DFT results

free-standing (011) slab of polar orthorhombic (Pca21) ZrO₂ with 8 cation layers, c is the polar axis, no adsorbates, in-plane lattice allowed to relax, areas and surface polarity labels refer to the as-cut slab by r²SCAN+rVV10 (remark: this method missed its lab check; the film left that phase as it relaxed, and what it became depends on the search) -> interlayer relaxation between cation layers 7 and 8 relative to the bulk (numbered from the positive polar surface) -38.9 %
tetragonal titanium trialuminide (103) surface in I4/mmm, #139, outer planes as cut: Al/Ti/Al/Al at depths of 0.0/0.6/1.1/1.7 Å, axes: 3.8 × 3.8 × 8.6 Å by RPBE//rev-vdW-DF2 (remark: not checked against measurements) -> E_surf (at mid-range chemical potentials) 2.1 J m⁻²
MgIn3 in Pm-3m by TASK (remark: not checked against measurements) -> ballistic conductance per unit area across the (001) plane 0.715 ×10¹⁵ S/m², ballistic conductance per unit area across the (110) plane 0.740 ×10¹⁵ S/m², ballistic conductance per unit area across the (111) plane 0.723 ×10¹⁵ S/m², mean ballistic G/A, averaged over all planes 0.730 ×10¹⁵ S/m²
AlMe2Cl adsorbed on hydroxylated monoclinic HfO2(-111), with 2.3 terminal OH, 2.3 bridging OH and 2.3 H2O per nm², molecular adsorption, coverage 0.76 nm⁻² by rev-vdW-DF2//r²SCAN+rVV10 (remark: not checked against measurements; counts from the monomer, though the vapour can be largely dimers; a bond of the surface opens) -> E_ads (negative for stable adsorption) -1.91 eV
gaseous GaCl3(OMe2), name: trichloro(dimethyl ether)gallium by ωB97X-D3(BJ) -> stockholder (Hirshfeld) charge on Ga 0.43 e, least positive Hirshfeld partial charge among the chlorine atoms -0.24 e, maximum Hirshfeld partial charge among the Cl atoms -0.23 e, Hirshfeld charge on the dimethyl ether ligand 0.27 e
amorphous TiO₂ surface with an OH density of 4.1 nm⁻², bis(ethylcyclopentadienyl)ruthenium adsorbed on a full inhibitor layer of aniline (bound by aniline + OH* → C6H6N* + H2O; 2.7 per nm²), supercell area 1.46 nm², p_gas = 10 Pa by transition-state theory on r²SCAN+rVV10 (remark: not checked against measurements; one patch of a glass that a learned potential made; with estimated vibrations) -> log10 of the equilibrium site occupancy (fraction of sites) by the intact molecule at 250 °C, neglecting reactions -4.6
gaseous SnOBr⁺, singlet, rearranged, cation of: bromooxotin by ωB97X-D3(BJ) -> internuclear separation R(Sn–O) 1.979 Å, internuclear separation R(Sn–Br) 2.693 Å, bond angle ∠(Br–Sn–O) 43 deg
single Ge_ad on Si(111) with all top-layer Si atoms singly H-terminated by r²SCAN+rVV10 (remark: it has partly or wholly broken a bond of the surface) -> nearest-neighbor H distance at the lowest-energy site 1.59 Å, adatom height at the lowest-energy site, relative to the outermost atom of the clean surface 0.64 Å, Bader charge at the lowest-energy site 0.43 e, magnitude of the Hirshfeld atomic spin population N↑ − N↓ of the adatom at the minimum-energy site 0.00 μ_B
the gas-phase reaction TiCl3(NH2) → TiCl2(NH2) + Cl by CCSD(T)//PBE0-D3(BJ) -> reaction enthalpy for bond cleavage at 298 K 388.4 kJ/mol
third transition state of HF attack on the silicon nitride model cluster Si(NH₂)₃-N(SiH₃)₂ in aqueous solution (Si–N cleavage pathway), 3 further explicit waters, etchant at 1 mol/L, associative path; at this point: Si-O forms by ωB97M-V/SMD//B3LYP-D4 -> Wiberg index of the scissile Si–N bond to the leaving group 0.66, IAO partial charge of the central Si 1.77 e, partial charge on the leaving nitrogen from intrinsic atomic orbital analysis -1.34 e, Wiberg bond order (WBO) of the forming silicon–oxygen bond 0.11
bare W(110) slab, reaction Ru(EtCp)2 → C14H17Ru* + H* (by C-H scission; Ru(EtCp)2 = bis(ethylcyclopentadienyl)ruthenium) at a full inhibitor layer of 3-hexyne (bound by hexyne → C6H9* + ½ H2; 3.4 per nm²), less one molecule per cell,, 1.48 nm² supercell by r²SCAN+rVV10 -> q_B(reacting W, TS) from Bader charge analysis 0.31 e, q_B(reacting C, TS) from Bader charge analysis -0.24 e, q_B(reacting H, TS) from Bader charge analysis -0.21 e
monoclinic gallium(III) oxide, point defect As(O), on O bonded to 4 Ga at 2.01 Å on average, magnetization 0 μB per cell at charge +3 and 1 μB per cell at charge +2, not the lowest-energy form at charge +2 by HISS + one-dimensional multiphonon theory with HSE06 coupling (remark: it has rearranged away from the named sites; one charge is never the lowest (negative U); the carrier changes its orbital on the way; from an extrapolated curve; other routes probably dominate; such values missed their lab check badly, and real capture can be far faster) -> direct MPE electron capture cross section at 300 K (initial charge +3) 1.1e-15 cm²
non-crystalline In-Zn oxide of metal composition In:Zn = 1:1, O atom (bonded to 4 Zn; 2.94 Å from the defect) at an O vacancy (charge +2; the missing O was bonded to 2 In and 1 Zn; nearest metals In at 2.0 Å, In at 2.1 Å, Zn at 2.8 Å, Zn at 3.3 Å and Zn at 3.5 Å) by r2SCAN (remark: such values missed their lab check; a learned potential made the glass) -> ¹⁷O quadrupolar coupling constant C_Q 2.74 MHz, electric field gradient asymmetry parameter 0.76
hexagonal niobium mononitride in P6̄m2, #187, point defect Alᵢ by r2SCAN -> partial charge on aluminum from Bader analysis 1.66 e, magnetic moment on the Al atom 0.0 μ_B, Ω_rel 15.4 Å^3, closest Al-N contact 1.80 Å
Ta(CH₃O)₂(NH₃)*-to-Ta(CH₃OH)(CH₃O)(NH₂)* step on an ε-TaN(101̄1) slab terminated by N atoms by harmonic transition-state theory on r²SCAN+rVV10//rev-vdW-DF2 (remark: the same calculation in rev-vdW-DF2 missed its lab check on barriers) -> decadic logarithm of the forward rate coefficient in s⁻¹ at 200 °C 0.1, decadic logarithm of the forward rate coefficient in s⁻¹ at 300 °C 2.3, decadic logarithm of the forward rate coefficient in s⁻¹ at 400 °C 3.8, log10(k_−1/s⁻¹), reverse step, T = 300 °C 5.9
CHC(O)CHC(C)O on Rh(211) by rev-vdW-DF2 -> Bader charge on the adsorbate (net) -1.11 e, work function shift on adsorption at 1 adsorbate per 1.07 nm² -0.01 eV, highest harmonic vibrational frequency of the adsorbate 3019 1/cm
low quartz (silicon dioxide), point defect As(O), charge -1, atom: O with 2 Si at 1.59 to 1.64 Å, 3.0 Å from the defect by r²SCAN ΔSCF (remark: such values missed their lab check) -> E_B(O 1s) − E_B(O 1s, perfect crystal) -1.47 eV, O 1s BE shift due to initial-state effects, relative to the perfect lattice -1.25 eV, core-hole screening component of the oxygen 1s XPS chemical shift vs. the defect-free crystal -0.22 eV
amorphous indium gallium zinc oxide with an atomic ratio of In:Ga:Zn = 2:2:1, O atom (bonded to 1 In and 2 Zn; 2.79 Å from the defect) at interstitial H (charge -1; as H on metal; nearest metals In at 1.9 Å, In at 2.0 Å, Zn at 2.5 Å, Ga at 2.7 Å and Zn at 3.1 Å) by r2SCAN (remark: not checked against measurements; a learned potential made the glass; usually not the lowest form at this charge; includes a lasting rearrangement of the glass; without the cell's charged background, about 0.2 eV higher per unit of positive charge; with the core hole its sign may differ) -> initial-state contribution to the O 1s binding energy shift from the average over O atoms in the defect-free film -0.85 eV, defect-induced initial-state shift in the O 1s binding energy of the same atom 0.17 eV
Ru(CH3C(CH2)CC(CH2)CH3)(EtCp) adsorbed on Ru(10-11) by RPBE//rev-vdW-DF2 (remark: the same calculation in rev-vdW-DF2 missed its lab check; some starts fell apart, so it may be short-lived) -> formation energy relative to Ru(s), CH₄(g) and H₂(g) 15.08 eV
gas-phase dissociative ionization e⁻ + SbCl2(NHMe) → SbCl2 + NHMe⁺ (rearranged) + 2 e⁻ by CCSD(T)//ωB97X-D3(BJ) (remark: not checked against measurements) -> reaction threshold energy from thermochemistry at 0 K 8.66 eV
hexagonal cobalt in P6₃/mmc, #194, Bᵢ migration, ferromagnetic, in the fastest direction, within the (001) plane by PBEsol + harmonic transition-state theory on rescaled RPBE geometries and vibrations (remark: the same calculation in RPBE missed its lab check on diffusivities) -> log10 of the diffusion coefficient in m²/s at 100 °C -19.1, log10 of the diffusion coefficient in m²/s at 400 °C -13.1, log10 of the diffusion coefficient in m²/s at 800 °C -10.4, Arrhenius activation energy E_a of diffusion at 400 °C 0.99 eV, log10 D_0 (D_0 in m²/s, T = 400 °C) -5.7
pristine p(2×2) Si(100) with tilted dimers versus an amorphous Al₂O₃ surface with a coverage of 7.2 OH per nm², initial uptake of Si2H6 with no inhibitor, 10 Pa precursor partial pressure by transition-state theory on rev-vdW-DF2//r²SCAN+rVV10 (no better than guessing on published processes) (remark: this method missed its lab check on sticking probabilities; first steps on ideal surfaces, not a film's selectivity; one patch of a glass that a learned potential made; the limits are for a further step that takes 1 s or no time; the slab has a lower form; this approach missed its lab check on selectivity) -> lower bound on log10 of the ratio of the uptake rate on bare Si to that on Al₂O₃ at 500 °C 3.7, lower bound on log10 of the ratio of the uptake rate on bare Si to that on Al₂O₃ at 600 °C 3.5, upper limit of the log10 uptake rate ratio, bare Si vs. Al₂O₃, at 500 °C 5.7, upper limit of the log10 uptake rate ratio, bare Si vs. Al₂O₃, at 600 °C 5.1
InGaZnO4 (R3m) with Ti on 25% of the Zn sites (3.1×10²¹ cm⁻³), crystal with Ga and Zn in separate layers, periodic array of neutral dopants, at the undoped r2SCAN lattice, no spin-orbit coupling by LAK on r²SCAN geometries (remark: not checked against measurements; dopant states pin the Fermi level, so the carrier count is an estimate; the valence band edge is ill-defined) -> ΔE_VBM (doped − undoped, lowest sublevel, maj. spin) -1.982 eV, majority-spin spectral weight of the lowest VBM sublevel 7 %, ΔE_VBM (doped − undoped, 2nd-lowest sublevel, maj. spin) -1.033 eV, spectral weight of the 2nd-lowest sublevel of the split VB edge for majority spin 9 %, shift on doping of the third-lowest level into which the valence band edge splits (majority spin) -0.909 eV, spectral weight of the third-lowest level into which the valence band edge splits (majority spin) 12 %
neutral Ti atom interacting with a neutral Cs atom in vacuum, pair energy minus the sum of the isolated-atom energies, lowest state found by scalar-relativistic r²SCAN (remark: not checked against measurements) -> interaction potential at an internuclear distance of 0.3 Å 7714.7 eV, interaction potential at an internuclear distance of 0.35 Å 5217.5 eV, interaction potential at an internuclear distance of 0.4 Å 3678.6 eV, interaction potential at an internuclear distance of 0.45 Å 2681.3 eV, interaction potential at an internuclear distance of 0.5 Å 1970.5 eV, interaction potential at an internuclear distance of 0.6 Å 1085.1 eV
reduced-density amorphous InGaZnO₄ (ρ = 5.53 g cm⁻³), O atom (bonded to 3 In and 1 Zn; 2.37 Å from the defect) at an O vacancy holding one H (charge +1; as H on metal; the missing O was bonded to 3 In and 1 Ga; nearest metals Ga at 1.9 Å, In at 2.3 Å, In at 2.4 Å, In at 2.5 Å and In at 3.0 Å) by r2SCAN (remark: such values missed their lab check; a learned potential made the glass) -> ¹⁷O quadrupolar coupling constant C_Q -1.65 MHz, electric field gradient asymmetry parameter 0.11
electron-impact fragmentation of Si(CF₃)Cl gas into a rearranged Si(CF₃)⁺ cation and the atomic anion Cl⁻ by r²SCAN-D4//ωB97X-D3(BJ) (remark: not checked against measurements) -> reaction threshold energy from thermochemistry at 0 K 7.65 eV
zinc-blende SiGe in F-43m, vacancy of Ge next to a vacancy of Si, an ordered alloy, charge +1, spin 1/2, about Cs symmetry, nucleus: Si with 4 Ge at 2.40 Å, 11.74 Å from the atom with the most spin by PBEsol on HSE06 geometries (remark: rough, as it's sensitive to the k-mesh; the isotropic part lacks core polarization) -> isotropic hyperfine constant a(²⁹Si) -12.6 MHz, axial component b of the ²⁹Si hyperfine tensor (A∥ = a + 2b) -0.81 MHz
polar Pca2₁ phase of ZrO₂ with 6.25 cat.% Al and compensating vacancies on 1.56% of O sites, (001) film, +1% biaxial strain, one Zr₃₀Al₂O₆₃ SQS, lowest-barrier unconstrained switching path found, 32 f.u. by LDA (remark: not checked against measurements; the path passes a structure below both polar states) -> polarisation switching barrier 19.4 meV per formula unit
amorphous In-Zn oxide (In:Zn = 1:3), Zn atom (bonded to 4 O; 3.39 Å from the defect) at an O vacancy holding two H (charge +2; as one H on metal and a hydroxyl; the missing O was bonded to 1 In and 3 Zn; nearest metals Zn at 2.0 Å, Zn at 2.3 Å, Zn at 2.4 Å, In at 2.4 Å and Zn at 3.2 Å) by r2SCAN (remark: such values missed their lab check; a learned potential made the glass) -> ⁶⁷Zn quadrupole coupling constant (C_Q) 39.1 MHz, electric field gradient asymmetry parameter 0.26
gas-phase reaction CH3CH(CH3)NH2 → CH3CHCH2 + NH3 by r²SCAN-D4//PBE0-D3(BJ) (remark: the same calculation in ωB97M-V missed its lab check on main-group barriers) -> single-step activation enthalpy at 298 K 275.6 kJ/mol
CH₂CO* fragmentation step giving CH₂* + CO* on an Mo(321) slab by harmonic transition-state theory on r²SCAN+rVV10//rev-vdW-DF2 (remark: the same calculation in rev-vdW-DF2 missed its lab check on barriers) -> decadic logarithm of the forward rate coefficient in s⁻¹ at 200 °C 4.8, decadic logarithm of the forward rate coefficient in s⁻¹ at 300 °C 6.3, decadic logarithm of the forward rate coefficient in s⁻¹ at 400 °C 7.4, log10 of the backward rate constant in site⁻¹ s⁻¹ at 300 °C and unit coverages 3.6, log10 of the reactive sticking coefficient at 300 °C 0.0
cubic cobalt disilicide in Fm3̄m, #225, freestanding (110) thin film (t = 0.75 nm), 4 layers of atoms, upper face decorated with ordered nitrogen adatoms at an areal density of 5 nm⁻² by RPBE on rescaled r²SCAN geometries -> DOS(E_F) normalised by the number of atoms in the conductor 0.563 states/(eV atom)